DFT results

* rearranged bare (0001) surface of β-Si3N4 after bromine replaces 2.0 nitrogen atoms per square nanometer in a ratio of 3 Br to one N, cell area 1.50 nm²: r²SCAN+rVV10 (remark: a rebuilt layer, which a real surface needn't reach) average Bader charge on added Br atoms coordinated to 1 Si -0.72 e, average Br–Si bond length of added Br bonded to 1 Si 2.197 angstrom
* rearranged bare monoclinic ZrO2(001) after adsorption of 2.8 HCl/nm², cell area 1.07 nm²: r²SCAN+rVV10 (remark: a rebuilt layer, which a real surface needn't reach) average Bader charge on added H atoms coordinated to 1 O 0.62 e, average H–O bond length of added H bonded to 1 O 0.974 angstrom
* GaN(10-10) with one NH2 on each top Ga and one H on each top N, after 6.1 NH2 per nm² are replaced by Cl, cell area 0.99 nm²: r²SCAN+rVV10 average Bader charge on added Cl atoms coordinated to 1 Ga -0.61 e, average Cl–Ga bond length of added Cl bonded to 1 Ga 2.154 angstrom
* H-terminated Ge(110) (one H per top Ge atom) with 6.6 H per nm² replaced by Cl, cell area 1.36 nm²: r²SCAN+rVV10 average Bader charge on added Cl atoms coordinated to 1 Ge -0.52 e, average Cl–Ge bond length of added Cl bonded to 1 Ge 2.158 angstrom
* initially bare tetragonal SrTiO3(001), SrO-ended, after adsorbing 0.8 HBr per nm², 1.21 nm² cell: r²SCAN+rVV10 average Bader charge on added H atoms coordinated to 1 O 0.55 e, average H–O bond length of added H bonded to 1 O 0.976 angstrom
* silver (111) surface, bare before adsorption, with 13.9 × 10¹⁴ H atoms/cm² adsorbed, cell area 0.86 nm²: r²SCAN+rVV10 mean Bader charge on adsorbed H coordinated to 3 Ag at the fcc site -0.20 e, average H-Ag bond length for added H at an fcc hollow site bonded to 3 Ag 1.863 angstrom
* TiN(100) surface carrying 1.4 adsorbed sulfur atoms per nm², with no adsorbates beforehand, cell area 0.71 nm²: r²SCAN+rVV10 (remark: a rebuilt layer, which a real surface needn't reach) average Bader charge on added S atoms coordinated to 1 Ti -0.88 e, average S–Ti bond length of added S bonded to 1 Ti 2.127 angstrom
* 6.5 Cl atoms nm⁻² on initially bare Si0.5Ge0.5(100) with p(2×2) buckled dimers, cell area 1.23 nm²: r²SCAN+rVV10 (remark: one random arrangement of the alloy) average Bader charge on added Cl atoms coordinated to 1 Ge -0.53 e, average Cl–Ge bond length of added Cl bonded to 1 Ge 2.163 angstrom
* previously adsorbate-free (110) face of rutile-structure SnO2 loaded with 2.3 HBr per square nanometer, cell area 1.29 nm²: r²SCAN+rVV10 (remark: sensitive to the slab's thickness) average Bader charge on added Br atoms coordinated to 1 Sn -0.54 e, average Br–Sn bond length of added Br bonded to 1 Sn 2.553 angstrom
* slab of AlN(0001) passivated with NH2 on ¾ of its uppermost Al atoms and NH3 on the remaining ¼, at an added HCl coverage of 1.0 per nm², cell area 1.00 nm²: r²SCAN+rVV10 (remark: a rebuilt layer, which a real surface needn't reach; the polar slab has an unscreened field) average Bader charge on added H atoms coordinated to 1 N 0.38 e, average H–N bond length of added H bonded to 1 N 1.026 angstrom